Simulation summary

| compound | space group | system | theory | remark | result |
|---|---|---|---|---|---|
| LiTaO3 | R3c | LiNbO3-type structure, in shear on (01-12) along [0-111], other stresses relaxed | HSE06 on r2SCAN geometries | on a coarse k-mesh that may miss the band edges | band gap (at r2SCAN's highest stress) 5.22 eV |
| pristine m-WO3(001) | - | ordered monolayer of the phosphonic acid C12H11O3P (R-PO(OH)2 → RPO3H* + H*, R = biphenyl-4-yl, H* on a surface anion), 1.84 molecules per nm², 1 per cell | rev-vdW-DF2 | this kind of calculation missed its lab check; such changes were mostly too negative; protons moved, so the layer isn't quite the equation's product | change in work function on coating (the step in the vacuum level, with no band bending) -1.09 eV |
| antipolar orthorhombic (Pbca) HfO2 with Al on 12.5% of the cation sites, Ti on 6.25% of the cation sites and compensating vacancies on 3.12% of the O sites | - | stress-free, one quasi-random Hf26Al4Ti2O62 cell | GGA-PBEsol | not checked against measurements; the polar phase is strongly distorted | energy relative to the polar Pca21 phase 9.4 meV per formula unit |
| charge-compensated Gd/Sc co-doped polar orthorhombic ZrO2 (Pca2_1) with Gd on 3.12% and Sc on 3.12% of cation sites and vacancies on 1.56% of O sites | - | stress-free, one quasi-random Zr30GdScO63 cell, uniform polarization reversal through the tetragonal structure | DFT-LDA | the same calculation in r2SCAN+rVV10 missed its lab check; real films switch at far lower fields | intrinsic coercive field from the path's steepest slope (forward) 8.7 MV/cm; intrinsic coercive field from the path's steepest slope (backward) 8.3 MV/cm |
| gas-phase reaction SiMe3(NC4H8) + NH3 → SiMe2(NH2)(NC4H8) + CH4 | - | NC4H8: pyrrolidino | transition-state theory on r2SCAN-D4//PBE0-D3(BJ) | not checked against measurements; the barrier from the reactants' complex may be much higher | log10 of the rate per molecule in s⁻¹ under 100 Pa of the co-reactant (200 °C) -19.9; log10 of the rate per molecule in s⁻¹ under 100 Pa of the co-reactant (300 °C) -16.0; log10 of the rate per molecule in s⁻¹ under 100 Pa of the co-reactant (400 °C) -13.3 |
| O vacancy near the interface of a HfO2 and SiO2 bilayer on Si(001), HfO2 outermost | - | 3.5 Å into the amorphous HfO2 from interface 2, the first interface of SiO2 with HfO2, at a site bonded to 3 Hf | HISS | one site in one model; one charge is only metastable; the glass itself may hold the carrier; the defect moves or rebonds away from this site; a lower structure may be missing; the same calculation in HSE06 missed its lab check | transition level above valence band of Si (+2/0) 1.91 eV |
| tetragonal P42/nmc ZrO2 with Y and Mo substituting 12.5% and 6.25% of the cations, respectively | - | stress-free, one quasi-random Zr26Y4Mo2O64 cell | r2SCAN+rVV10 | - | effective coordination number of O 3.2; mean bond length of O 2.126 Å |
| extra H atom on the surface of free-standing puckered monolayer GeS | - | - | HSE | not checked against measurements | formation energy when neutral (from H2 gas) 1.23 eV |
| P at the Σ11 (113)[1-10] symmetric tilt grain boundary in fcc Cu | - | substituting for Cu, 1.18 solute atoms per nm² | r2SCAN + Landauer transport | this method missed its lab check on pure metals' clean boundaries; may not be converged | specific resistance added to the clean boundary's 0.118 fΩ m²; specific resistance 0.183 fΩ m²; mean electron reflection probability 17.2 %; Landauer conductance per area 0.9397 ×10¹⁵ S/m² |
| Si-H cleavage by H2O(l) in SiHF2-H | - | 3 further explicit waters, in pure water, an alternative to the lowest path found, associative path | ωB97M-V/C-PCM//B3LYP-D4 | this method missed its lab check; rough, as a constrained structure stands in for a saddle | Gibbs energy barrier at 25 °C (largest rise from the reactants or any minimum reached first) 76.1 kJ/mol |
| antipolar Pbca-ZrO2 with 9.38% of the host cations replaced by barium and 4.69% of the oxygen sites left vacant to compensate | - | stress-free, one quasi-random Zr29Ba3O61 cell | r2SCAN+rVV10 | not checked against measurements | calculated band gap (counting any defect levels) 3.91 eV |
| cobalt–mercury neutral-atom pair in isolation | - | lowest electronic state found, relative to the separate atoms | scalar-relativistic ωB97M-V | not checked against measurements | interaction energy (1.4 Å apart) 32.92 eV; interaction energy (1.5 Å apart) 21.92 eV; interaction energy (1.6 Å apart) 14.34 eV; interaction energy (1.8 Å apart) 6.099 eV; interaction energy (2 Å apart) 2.400 eV; interaction energy (2.2 Å apart) 0.873 eV |
| α-cristobalite SiO2 (101) with silanol number αOH = 4.9 nm⁻² (single silanols) | - | C atom (in C12H14Hf; bonded to 3 C and Hf; one of 2 alike) of the adsorbed product of the step O-Hf(MeCp)2(OMe)* + H → O-Hf(MeCp)2* + MeOH (earlier: Hf(MeCp)2Me(OMe) binds at O-H and loses Me as CH4), coverage 0.61 per nm² | r2SCAN on r2SCAN+rVV10 geometries | the product may have lower forms | Bader charge of C (ground state) -0.04 e; Bader charge of C (with the core hole, counting its charge) -1.26 e; adsorbate's gain of Bader electrons with the core hole (which overstates the charge transfer) 0.09; range of the initial-state C 1s shifts over the like atoms (highest less lowest) 0.09 eV |
| amorphous HfF4 | - | reaction HfH* + 3 F* → Hf vacancy + HfHF3(g) at a top Hf atom (originally bonded to 6 F), 1.39 nm² cell | HSE06-D3(BJ)//r2SCAN+rVV10 | not checked against measurements; one site of one small amorphous model | desorption energy of the etch product 2.54 eV |
| clean a-InGaZnO4 slab | - | Cl atom (bonded to Hf, and to Ga of the surface) of intact adsorbed HfCl4, coverage 0.86 per nm² | r2SCAN ΔSCF on r2SCAN+rVV10 geometries | its lab check passed, but had no case like this; one small patch, and a learned potential made the glass | core-level Cl 2p3/2 binding energy (from the vacuum level of the adsorbate-free surface, calibrated to one measured line) 204.74 eV |
| Ta | Im-3m | in biaxial tension in (110), equal strains in the plane, free along its normal | RPBE | - | mean in-plane true stress (at 0.8% biaxial strain) 2.06 GPa; mean in-plane true stress (at 2% biaxial strain) 4.85 GPa; mean in-plane true stress (at 4% biaxial strain) 8.03 GPa; mean in-plane true stress (at 6% biaxial strain) 10.2 GPa |